ZrFeSb (P63mc), (11-20) surface, 4.3 Å film | r²SCAN (remark: doubtful) | work function: 4.04 eV
Co<sub>3</sub>AuSn<sub>2</sub>, slab model of the (10-10) surface, around 11 Å in thickness, indices relative to the ordered structure's axes | r²SCAN (remark: doubtful) | work function: 4.41 eV
Zr5In3 (Fmmm), (110) surface, 12.7 Å film | PBEsol | work function: 4.19 eV
Y<sub>3</sub>Sb<sub>2</sub>Te, slab model of the (10-10) surface, slab thickness ca. 11 Å, Miller indices {211} in the underlying cubic lattice, Sc substitution at the outermost Y positions | HSE06 | work function: 3.71 eV
NiCu<sub>4</sub>Al<sub>2</sub> (0 1 0) (Cm), slab thickness = 3.6 Å | HSEsol | work function: 4.44 eV
Y<sub>4</sub>IrAg<sub>3</sub> (1 1 0) (P4/mmm), slab thickness = 12.4 Å | MVS | work function: 3.41 eV
Ti<sub>3</sub>Ru<sub>2</sub>Pt (1 1 0) (P4/mmm), slab thickness = 8.8 Å | PBEsol | work function: 4.44 eV
AuSn<sub>5</sub>P<sub>4</sub> (1 1 0) (I4/mmm), slab thickness = 11.1 Å | HISS | work function: 4.64 eV
Ti<sub>2</sub>Pt<sub>2</sub>In (1 0 0) (P4/mbm), slab thickness = 11.0 Å | vdW-DF-C09 | work function: 3.94 eV
NbPd (1 0 0) (C2/m), slab thickness = 4.5 Å | HSE06 | work function: 4.22 eV
SrAg5In (I-4m2), (100) surface, 3.6 Å film | HSEsol | work function: 4.32 eV
Ge<sub>2</sub>Te<sub>3</sub>, Al<sub>Ge</sub> center (4-fold site) in a sheet, 25% Al-doped | HSE06 | work function: 5.15 eV
β-ditantalum nitride (10-11), slab thickness = 10.0 Å | PBEsol | work function: 3.71 eV
CuInSn (1 0 0) (P4/nmm), slab thickness = 6.7 Å | PBEsol | work function: 4.33 eV
alpha-NaHg (0 0 1), slab thickness = 10.3 Å | r²SCAN+D4 | work function: 2.69 eV
YNbSi (P4/nmm), (100) surface, 11.9 Å film | LDA | work function: 3.82 eV
Ni<sub>2</sub>HfGe<sub>2</sub> (1 0 0) (P4/nmm), slab thickness = 5.6 Å | PBEsol | work function: 4.41 eV
PdZrWSe6, neutral Se vacancy (site 2 of 6) in a sheet, 27-atom cell | LDA (remark: doubtful) | work function: 5.34 eV
HfPt7 (I4/mmm), (100) surface, 5.9 Å film | r²SCAN+SOC | work function: 5.22 eV
TaRu<sub>3</sub>Al<sub>2</sub> (1 1 0) (P4/mmm), slab thickness = 6.5 Å | rVV10 | work function: 4.93 eV
BaSc<sub>2</sub>S<sub>3</sub> (11-20) (P-3m1), slab thickness = 5.7 Å | PBEsol | work function: 2.53 eV
Hf<sub>4</sub>SbAs<sub>2</sub>P (11-20) (P-6m2), slab thickness = 7.5 Å | r²SCAN | work function: 4.13 eV
Be<sub>6</sub>NiZn (11-20) (R-3m), slab thickness = 5.5 Å | SG4 | work function: 4.96 eV
GdScGe (I4/mmm), (100) surface, 4.2 Å film | r²SCAN | work function: 3.20 eV